With HISS, we obtain for near-interfacial arsenic vacancy in the Al2O3/In0.5Ga0.5As(110) system (at 7.1 Å into In0.5Ga0.5As off interface 1, the In0.5Ga0.5As (110) upper face bordering Al2O3, with bonds to 2 Ga and 2 In) (remark: one site in one model; shallow levels aren't counted) a stable charge with the Fermi level at the VBM of In0.5Ga0.5As of 1 e and a stable charge with the Fermi level at the CBM of In0.5Ga0.5As of -1 e.